compound, space group, system, method, result
VTi3Si2Ge2, Pm, on the lattice of ZrTi3Si2Ge2, r²SCAN, average distance from each atom to its closest neighbor 2.557 Å; mean distance d_avg of the 7 nearest atoms from the V site 2.660 Å
V2PdN, #194, constrained to the Ti2PdN lattice, r²SCAN, average distance from each atom to its closest neighbor 2.221 Å; mean distance d_avg of the 3 nearest atoms from the V site 2.014 Å